Calculated properties

compound; symmetry; system; method; remark; result
tetragonal germanium(IV) oxide; -; gallium on the germanium site, charge state -1; DFT-r2SCAN; -; off-center displacement of Ga 0.00 Å
free pair of neutral tungsten and thallium atoms; -; lowest state found, referenced to the free atoms; scalar-relativistic MP2; "not checked against measurements; lacks spin-orbit coupling, which matters here"; "interaction energy ΔE_int at 1.2 Å 139.5 eV; interaction energy ΔE_int at 1.3 Å 92.32 eV; interaction energy ΔE_int at 1.6 Å 27.10 eV; interaction energy ΔE_int at 1.8 Å 11.39 eV; interaction energy ΔE_int at 2.2 Å 0.929 eV; interaction energy ΔE_int at 2.4 Å -1.130 eV"
reaction 3 RuSi(s) + Ru(acac)3(g) → 3 SiO2(s) + 4 Ru(s) + 39/4 C(s) + 21/4 CH4(g); -; acac: acetylacetonate; RPBE//rev-vdW-DF2; this method missed its lab check, putting depositions too far uphill; "electronic contribution to the reaction energy -13.16 eV; free energy of reaction, ΔG_r, at 200 °C and a partial pressure of 1 bar for each gas -15.22 eV; free energy of reaction, ΔG_r, at 300 °C and a partial pressure of 1 bar for each gas -15.58 eV; free energy of reaction, ΔG_r, at 400 °C and a partial pressure of 1 bar for each gas -15.92 eV"
non-crystalline In-Ga oxide of metal composition In:Ga = 3:1; -; "O atom (bonded to 3 In; to 4 In without the defect; 3.28 Å from the defect) at an O vacancy (charge +2; the missing O was bonded to 4 In; nearest metals In at 2.0 Å, In at 2.2 Å, In at 2.3 Å, In at 3.0 Å and Ga at 3.2 Å)"; DFT-r2SCAN; "not checked against measurements; a learned potential made the glass; without the cell's charged background, about 0.2 eV higher per unit of positive charge; with the core hole its sign may differ"; "initial-state O 1s binding energy relative to the average for oxygen in the defect-free film 0.09 eV; initial-state O 1s core-level binding energy shift relative to the same atom in the defect-free structure -0.10 eV"
amorphous SiO2 with a surface OH concentration of 4.1 × 10¹⁴ cm⁻²; -; "etch step (*O)2SiF2 + MeOH(g) → (*O)SiF2(OCH3) + *OH (MeOH breaking the Si-O back bond; once the site has reacted with 1 HF), site: Si, initial bonds: F 1.57 Å, F 1.58 Å, O 1.59 Å, O 1.61 Å, bond broken: 1.61 Å, cell area: 1.45 nm²"; HSE06-D3(BJ)//r²SCAN+rVV10 with a ωB97M-V cluster correction; "r2SCAN+rVV10 missed its lab check on barriers; a higher saddle may lie on the way; one patch of a glass that a learned potential made; one site of one small amorphous model; the surface is metastable, as it has a lower form"; "reaction barrier measured from the adsorbed initial state 1.64 eV; transition-state energy relative to the separated reactants 0.80 eV; reverse barrier height 1.17 eV"
tetragonal (P42/nmc) ZrO2 with N on 3.12% of the anion sites and F on 3.12% of the anion sites; -; stress-free, Zr32O60N2F2 cell; DFT-HSE06; not checked against measurements; mean high-frequency relative permittivity 4.75
reaction MoO2Cl2* + SiH3* → MoO2Cl* + SiH3Cl* on Mo/Si-terminated tetragonal MoSi2(110); -; -; rev-vdW-DF2; this method puts whole depositions too far uphill; reaction energy for separately adsorbed reactants and products 0.17 eV
P63mc 4H-SiC with 2.08% As occupancy of the Si sublattice (1.0×10²¹ cm⁻³); -; charge-neutral periodic doping, quasicubic site bonded to 4 carbon atoms, cell fixed to the undoped r2SCAN lattice, dopant site symmetry 3m, no spin-orbit interaction; HSE06 on r²SCAN geometries; "not checked against measurements; another form is close in energy, and other methods may prefer it"; E_F − E_C 0.316 eV
Al3Sc; Pm-3m; free-standing 0.72 nm thick (110) film, 5 atomic layers, both faces Al-terminated, with 4.2 F atoms/nm² adsorbed in an ordered layer on the top face, 300 K, current along [001]; PBEsol on rescaled r²SCAN geometries; not checked against measurements; "ballistic-limit G/W (chemical potential shift Δμ = -0.2 eV) 5.35 G₀/nm; ballistic-limit G/W (chemical potential shift Δμ = -0.1 eV) 5.90 G₀/nm; ballistic-limit G/W (chemical potential shift Δμ = +0.1 eV) 6.00 G₀/nm; ballistic-limit G/W (chemical potential shift Δμ = +0.2 eV) 5.62 G₀/nm"
the Σ19 (331)[1-10] symmetric tilt grain boundary in fcc Cu; -; -; DFT-r2SCAN; -; shortest Cu–Cu interatomic distance 2.39 Å
Al3Os2; I4/mmm; oxygen interstitial defect; PBEsol + defect scattering theory; "not checked against measurements; spin-orbit coupling would change it"; Δρ_0,avg/c in the dilute limit 48.9 μΩ cm per at.%
SF6 adsorbed on the hydrogen-terminated Si0.5Ge0.5(100) surface with a (2×1) dimer reconstruction and a single H on each dimer atom; -; coverage 0.82 per nm², reacted: split into SF4 (unbound) and 2 × F (on Si), 2 S-F bonds opened; RPBE-D3//r²SCAN+rVV10; "not checked against measurements; one random arrangement of the alloy; other products may be lower"; reactive adsorption energy from the gas (negative if exothermic) -3.95 eV